Crystal & Space group & System & Functional & Remark & Result \\
\hline
Na2Se5 & C2/m & +1.5% shear strain between [001] and [010] & HSE06 & - & calculated min. direct gap 1.615 eV; median energy of optical excitations 3.554 eV; strain-induced change in total energy 0.053 meV/atom; shearing stress 0.054 GPa \\
Fe5CoMn6 & Immm & - & PBEsol & doubtful & net magnetization 0.07 μB/atom \\
BaCoZnAl & R3m & (11-20) in-plane biaxial strain of +4.5% & CHGNet 0.3.0 (machine-learned potential) & - & strain-induced change in total energy 18.42 meV/atom; mean in-plane normal stress in the tension-positive convention 2.786 GPa \\
Al2O & I41/amd & - & HSE06 & - & calculated energy gap 0.00 eV \\
Ir2CuAl4 & R-3m & - & optB88-vdW & - & calculated energy gap 0.00 eV \\
Li2BiSbS2Cl4 & Amm2 & - & DD-r²SCANH & - & calculated min. direct gap 3.339 eV; median energy of optical excitations 6.599 eV \\
WPt4 & I4/m & (110) in-plane biaxial strain of -1.2% & r2SCAN & - & cell volume per atom 15.1 A^3/atom \\
Na2ScSbSe4 & P2/m & - & PBEsol & doubtful & directional harmonic mean hole mass ⟨1/mh*⟩⁻¹ 0.326 m₀ \\
beta-GaS & P63/mmc & +1.5% uniaxial strain along [11-20], other dimensions held & MS1 & - & average electron effective mass 0.49 m₀ \\
CaK2Se2 & P-3m1 & -0.8% biaxial strain in the (10-10) plane & PBEsol+D3(BJ) & - & average electron effective mass 0.24 m₀ \\
Ga2SeS & Cm & - & rev-vdW-DF2 & doubtful: it relaxed to a cell whose proportions differ from the given one's by over 8% & cell volume per atom 23.1 A^3/atom \\
Ti2CoPd2Si4 & P-3m1 & +0.8% uniaxial deformation along [11-20] & PET-OMAD-S (machine-learned potential) & - & strain-induced change in total energy 0.328 meV/atom; uniaxial stress (tension positive) 1.000 GPa \\
In7N2PAs4 & Imm2 & - & optPBE-vdW & - & E_form -0.02 eV atom⁻¹ \\
Fe2Ni2OsIr7 & Cmm2 & - & HSE06 & - & net magnetization 0.85 μB/atom \\
Zr2FeIr & P4/mmm & spin spiral, turn angle 120° & PBEsol & - & net magnetization 0.00 μB/atom \\
LaOs2Ge2 & I4/mmm & - & MACE-MPA-0 (machine-learned potential) & without LO-TO splitting & highest optical phonon frequency at Γ 227 cm⁻¹ \\
AgFe2SbTe4 & I-42m & - & r2SCAN & not the ground state & density of electronic states g(E) within roughly 0.2 eV on either side of the Fermi level 0.752 states/eV per atom; spin polarization around the Fermi energy -59.32 %; GH 11.14 GPa; E_VRH 29.51 GPa; single-crystal elastic constant C11 40.11 GPa; single-crystal elastic constant C12 24.63 GPa \\
InAu2Sb & P4/mmm & - & r2SCAN & - & cell volume per atom 23.0 A^3/atom \\
SnTiSe4 & P-42c & - & rSCAN & - & density of electronic states g(E) within roughly 0.4 eV on either side of the Fermi level 0.171 states/eV per atom \\
SnPt2O6 & C2/m & - & HLE16 & doubtful & directional harmonic mean hole mass ⟨1/mh*⟩⁻¹ 3.082 m₀ \\
NbIrSi & P-62m & in the MoIrSi lattice & OFR2 & - & density of electronic states g(E) within roughly 0.2 eV on either side of the Fermi level 0.907 states/eV per atom \\
In3Ga3PSb5 & Pm & - & r²SCAN+D4 & doubtful: the gap is so narrow that the bands may be crossed or inverted & calculated min. direct gap 0.089 eV \\
La3TiO & Pm-3m & - & SevenNet-0 (machine-learned potential) & - & cell volume per atom 27.1 A^3/atom \\
Mg2CuAlTe4 & I-42m & - & LDA & - & E_form -0.55 eV atom⁻¹ \\